Calculated properties

rSCAN predicts that Fe$_{3}$NRe (Pm-3m) has a density of states within about 0.2 eV of the Fermi level of 0.790 states/eV per atom, a spin polarisation near the Fermi level of -35.74 % and a largest spin moment on one atom of 2.164 μB.